DFT results

According to r²SCAN, orthorhombic LaPd2Sn (Pnma) has a reflectivity at 450 nm of 47 %, a reflectivity at 550 nm of 52 %, a reflectivity at 633 nm of 56 % and a reflectivity at 650 nm of 56 %.
At the HSE level, monoclinic MgNi2O4 (Cm) shows a calculated band gap of 1.44 eV.
At the r²SCAN level, monoclinic Na3GaS3 (P21/c) shows a hole mass 16° off [10−1] of 1.9 m_0, a hole mass 25° off [101] of 4.7 m_0 and a hole effective mass along the b axis of 6.5 m_0.
At the r²SCAN+rVV10 level, tetragonal Na2BaVSe4 (I-42m) shows a cell volume per atom of 27.9 Å³/atom.